formula & case & functional & average first-shell Hf–Cl distance [angstrom] & average Hf–OH bond length [angstrom] & mean Hf–O(aqua) distance [angstrom] & total number of HBs donated to the outer solvating waters & number of hydrogen bonds accepted from outer-sphere water molecules \\
\hline
aqueous-phase [HfCl3(OH)2(H2O)]− & singlet state, octahedral geometry & B3LYP-D4/C-PCM with 12 explicit outer waters & 2.547 & 2.014 & 2.221 & 3 & 7 \\